Mo₂S₃Te [P3m1] by HSE06@PBE → calculated band-gap energy 0.84 eV